First-principles data

r2SCAN+rVV10 predicts that ZrO$_{2}$:(Mg,Nb) in the polar Pca2₁ phase, on 6.25% and 12.5% of cation sites respectively (no applied stress, random alloy modelled by one Zr$_{26}$Nb$_{4}$Mg$_{2}$O$_{64}$ SQS, single-domain, axis convention: 1 the longest axis, 3 parallel to P on the fluorite-referenced branch) has a clamped-ion piezoelectric constant e33 of 0.63 C/m², an internal-strain part of the piezoelectric constant e33 of -2.41 C/m² and a clamped-ion elastic constant C33 of 426 GPa.
r2SCAN+rVV10 gives HfO$_{2}$:(Sr,W) in the polar Pca2₁ phase, on 6.25% and 6.25% of cation sites respectively (no applied stress, random alloy modelled by one Hf$_{28}$Sr$_{2}$W$_{2}$O$_{64}$ SQS, single-domain, axis convention: 1 the longest axis, 3 parallel to P on the fluorite-referenced branch) a clamped-ion piezoelectric constant e33 of 0.61 C/m², an internal-strain part of the piezoelectric constant e33 of -2.22 C/m² and a clamped-ion elastic constant C33 of 445 GPa.